[r²SCAN] Pt5Gd3 (space group P-62m, #189): first-neighbor distance r(Pt–Pt) = 2.74 angstrom, minimum Gd–Pt interatomic distance = 2.95 angstrom
[r2SCAN+rVV10] In2UBr4F2 (space group C2/m): minimum U–F interatomic distance = 2.06 angstrom, minimum U–Br interatomic distance = 2.84 angstrom, minimum In–F interatomic distance = 3.13 angstrom
[r²SCAN] Zn3AgY3 (space group C2/m, #12): minimum Ag–Zn interatomic distance = 2.56 angstrom, first-neighbor distance r(Zn–Zn) = 2.58 angstrom, minimum Y–Zn interatomic distance = 2.97 angstrom
[r2SCAN+rVV10] Sc2I2Cl (space group C2/m, #12): minimum Sc–Cl interatomic distance = 2.48 angstrom, minimum Sc–I interatomic distance = 2.85 angstrom
[r²SCAN] Cu2MgCa2 (space group C2/c, #15): first-neighbor distance r(Cu–Cu) = 2.43 angstrom, minimum Mg–Cu interatomic distance = 2.73 angstrom, minimum Ca–Cu interatomic distance = 3.07 angstrom
[r²SCAN] Au2Na2Si (space group C2/c, #15): minimum Au–Si interatomic distance = 2.47 angstrom, minimum Na–Au interatomic distance = 3.02 angstrom
[r2SCAN+rVV10] C15H18O4 (space group P2_1, #4): minimum H–O interatomic distance = 0.98 angstrom, minimum C–H interatomic distance = 1.08 angstrom, minimum C–O interatomic distance = 1.21 angstrom, first-neighbor distance r(C–C) = 1.39 angstrom
[r2SCAN+rVV10] Rb3K3HgBr8 (space group R-3m): minimum Hg–Br interatomic distance = 2.86 angstrom, minimum K–Br interatomic distance = 3.25 angstrom, minimum Rb–Br interatomic distance = 3.38 angstrom
[r²SCAN] Al2In2Au6Sr (space group C2/m, #12): minimum Au–Al interatomic distance = 2.51 angstrom, minimum Au–In interatomic distance = 2.88 angstrom, minimum Sr–Au interatomic distance = 3.34 angstrom
[r²SCAN] Cu3Y8Si3S21 (space group P2_1, #4): minimum Si–S interatomic distance = 2.09 angstrom, minimum Cu–S interatomic distance = 2.16 angstrom, minimum Y–S interatomic distance = 2.71 angstrom
[r²SCAN] Sn5SrBa4O15 (space group P4/mmm, #123): minimum Sn–O interatomic distance = 2.02 angstrom, minimum Sr–O interatomic distance = 2.86 angstrom, minimum Ba–O interatomic distance = 2.91 angstrom
[r²SCAN] NpCrSr2S6 (space group P2_1/c, #14): minimum Cr–S interatomic distance = 2.41 angstrom, minimum Np–S interatomic distance = 2.58 angstrom, minimum Sr–S interatomic distance = 2.98 angstrom
[r2SCAN+rVV10] ZrInKBr6 (space group P-31c, #163): minimum Zr–Br interatomic distance = 2.63 angstrom, minimum In–Br interatomic distance = 3.20 angstrom, minimum K–Br interatomic distance = 3.24 angstrom
[r²SCAN] Zr2CrSi2 (space group C2/m): minimum Cr–Si interatomic distance = 2.37 angstrom, first-neighbor distance r(Si–Si) = 2.40 angstrom, minimum Zr–Si interatomic distance = 2.74 angstrom
[r²SCAN] Zr2ScP (space group Cmcm, #63): minimum Zr–P interatomic distance = 2.68 angstrom, minimum Sc–P interatomic distance = 2.77 angstrom
[r²SCAN] VAg3F8 (space group C222, #21): minimum V–F interatomic distance = 1.80 angstrom, minimum Ag–F interatomic distance = 2.10 angstrom